formula	space group	functional	result
triclinic FeAl2Se3S	P1	r²SCAN	electrons per atom (filled shells, Fe 3d) 6.4; band centre from the valence band top (filled shells, Fe 3d) -3.08 eV; electrons per atom (filled shells, Al 3p) 1.6; electrons per atom (filled shells, Se 4p) 4.7; band centre from the valence band top (filled shells, Se 4p) -3.14 eV; electrons per atom (filled shells, S 3p) 4.8
cubic Zr(BH4)4	P-43m	r2SCAN+rVV10	electrons per atom (filled shells, Zr 4d) 2.5; band centre from the valence band top (filled shells, Zr 4d) -2.57 eV; electrons per atom (filled shells, B 2p) 2.6; band centre from the valence band top (filled shells, B 2p) -1.32 eV; electrons per atom (filled shells, H 1s) 0.9; band centre from the valence band top (filled shells, H 1s) -2.52 eV
triclinic C14H13N3O2S	P-1	r2SCAN+rVV10	electrons per atom (filled shells, N 2p) 3.2; band centre from the valence band top (filled shells, N 2p) -4.87 eV; electrons per atom (filled shells, S 3p) 3.8; band centre from the valence band top (filled shells, S 3p) -4.28 eV
trigonal K3Ag2CdCl9	P-3m1	r2SCAN+rVV10	electrons per atom (filled shells, K 3p) 6.0; band centre from the Fermi level (filled shells, K 3p) -12.77 eV; electrons per atom (filled shells, Ag 4d) 9.5; band centre from the Fermi level (filled shells, Ag 4d) -3.62 eV; electrons per atom (filled shells, Cd 4d) 10; band centre from the Fermi level (filled shells, Cd 4d) -7.74 eV